Calculated properties

[PBEsol ΔSCF on r2SCAN+rVV10 geometries] fluorinated wurtzite ZnO(10-10), with 11.9 F per nm², surface Zn atom (bonded to 2 F and O, and to F of the adsorbate; 1.1 Å below the adsorbate-free surface's top heavy atom) beside reacted WF6 (split into F5W (on O and Zn) and F (on Zn)), coverage 0.75 per nm² (remark: its lab check passed, but had no case like this; the surface is metastable, as it has a lower form; its calibration, in a metal, may not carry over; other products may be lower): Zn 2p3/2 binding energy (referenced to the vacuum level of the adsorbate-free surface, calibrated to one measured line) = 1028.06 eV